{"formula": "rhombohedral sodium yttrium oxide", "sg": "R-3m", "case": "(10-14) surface plane", "xc": "r2SCAN meta-GGA", "surface energy γ [J/m^2]": 0.83}
{"formula": "Cu2CdGeTe2S2", "sg": "Pmn21", "case": "(120) surface", "xc": "r2SCAN meta-GGA", "surface energy γ [J/m^2]": 0.22}
{"formula": "tetragonal KNa₂BN₂", "sg": "I4/mmm", "case": "(101) surface plane", "xc": "r²SCAN+rVV10", "remark": "may be polar", "surface energy γ [J/m^2]": 0.85}
{"formula": "cubic V₇Ge", "sg": "Pm-3", "case": "(321) surface plane", "xc": "r2SCAN meta-GGA", "surface energy γ [J/m^2]": 2.77}
{"formula": "hexagonal KPt₃Ga₂", "sg": "P6/mmm", "case": "(30-31) surface plane", "xc": "r2SCAN meta-GGA", "surface energy γ [J/m^2]": 1.11}
{"formula": "HfVW", "sg": "Imma", "case": "(121) surface", "xc": "r2SCAN meta-GGA", "surface energy γ [J/m^2]": 2.68}
{"formula": "ScPtSi2", "sg": "Pnma", "case": "(011) surface", "xc": "r2SCAN meta-GGA", "surface energy γ [J/m^2]": 1.61}
{"formula": "monoclinic Cd₂InSb₅", "sg": "C2/m", "case": "(110) surface plane", "xc": "RPBE", "remark": "perhaps lowered by a distortion", "surface energy γ [J/m^2]": 0.09}
{"formula": "monoclinic copper oxysulfate", "sg": "C2/m", "case": "(10-1) surface plane", "xc": "r²SCAN+U", "surface energy γ [J/m^2]": 0.32}
{"formula": "tetragonal Ti₄CoBi₂", "sg": "I4/mcm", "case": "(110) surface plane", "xc": "r2SCAN meta-GGA", "surface energy γ [J/m^2]": 0.76}
{"formula": "HfCrCo", "sg": "Amm2", "case": "(011) surface", "xc": "r2SCAN meta-GGA", "surface energy γ [J/m^2]": 2.39}
{"formula": "η2-CuAl", "case": "(51-1) surface plane", "xc": "r2SCAN meta-GGA", "surface energy γ [J/m^2]": 1.44}